First-principles data

Q: What does r2SCAN-D4//ωB97X-D3(BJ) give for the gas-phase dissociative electron attachment e⁻ + Ru(MeCp)(NH2) → Ru(NH2)⁻ + MeCp (remark: not checked against measurements; a ground state's spin is unsure)?
A: The reaction threshold energy from thermochemistry at 0 K is 3.56 eV.

Q: What does r2SCAN+rVV10 give for the reaction Al* + 3 F* + 3 Hhfac(g) → Al vacancy + Al(hfac)3(g) + 3 HF(g) at a top Al atom (originally bonded to 5 F) on α-AlF$_3$(11$\bar{2}$0) (surface unit cell of 1.39 nm²) (remark: this method missed its lab check on which materials etch)?
A: The overall reaction energy, normalised to the number of atoms removed is 2.73 eV.

Q: What does CCSD(T)//ωB97X-D3(BJ) give for IrCl2Br⁺ formation from gas-phase IrCl3Br (e⁻ + IrCl3Br → IrCl2Br⁺ + Cl + 2e⁻) (remark: not checked against measurements; a ground state's spin is unsure)?
A: The reaction threshold energy from thermochemistry at 0 K is 11.58 eV.

Task: estimate the harmonic transition-state theory on optB88-vdW//rev-vdW-DF2 result for the reaction BBr3* → BBr2* + Br* on Mo(111) (remark: the same calculation in rev-vdW-DF2 missed its lab check on barriers; a reactant or product has no intact minimum).
Answer: log10(k$_1$/s⁻¹), forward step, T = 200 °C 12.6, log10(k$_1$/s⁻¹), forward step, T = 300 °C 12.6, log10(k$_1$/s⁻¹), forward step, T = 400 °C 12.6 and log10 of the reactive sticking coefficient at 300 °C 0.0